[r²SCAN] LiTaSiO₅ (110) surface [P2₁/c]: specific surface energy = 1.16 J/m2
[r²SCAN+U] NaNiB₃O₇ (001) surface [Cmme], spin-paired calculation: specific surface energy = 1.66 J/m2
[r²SCAN] La4GeTe3 [Cmmm], (201) surface: specific surface energy = 0.52 J/m2
[r²SCAN+rVV10] Nb₂AuAl₃ (112̄0) surface [P6₃/mmc]: specific surface energy = 2.21 J/m2
[r²SCAN] Sn₆SiO₈ (213̄0) surface [P6₃mc]: specific surface energy = 0.35 J/m2
[r²SCAN] Zr3TiGe4O12 [Pm], (010) surface: specific surface energy = 0.66 J/m2
[r²SCAN+rVV10] Sr₃CaN₂Cl₂ (100) surface [Cm]: specific surface energy = 0.71 J/m2
[r²SCAN+rVV10] SmBi₃S₆ (102̄) surface [P2₁/m]: specific surface energy = 0.47 J/m2
[r²SCAN+rVV10] double perovskite strontium yttrium niobate (010) surface: specific surface energy = 1.39 J/m2
[r²SCAN+rVV10] Y₂Ge (112̄0) surface [P6̄2m]: specific surface energy = 1.30 J/m2
[r²SCAN] alpha-cristobalite gallium(III) phosphate (110) surface: specific surface energy = 1.00 J/m2
[r²SCAN] pyrochlore Y₂Mn₂O₇ (111) surface (remark: may be polar): specific surface energy = 1.45 J/m2
[r²SCAN+rVV10] Sc3BO6 [Pnma], (121) surface: specific surface energy = 1.65 J/m2
[PBEsol] calcium metaniobate (110) surface [Pbcn]: specific surface energy = 0.90 J/m2
[PBEsol] LuHgIn (112̄0) surface [P6₃mc]: specific surface energy = 1.15 J/m2
[r²SCAN+rVV10] chalcopyrite MgSnAs2 [I-42d], (101) surface: specific surface energy = 0.83 J/m2